Formula; Symmetry; System; Theory; Calculated band gap [eV]
Fe1 Ga1 Si1; F-43m; with the lattice vectors of FeGaGe; HSE06; 0.0
InAlSn2; P4/mmm; -; HSE06; 0.0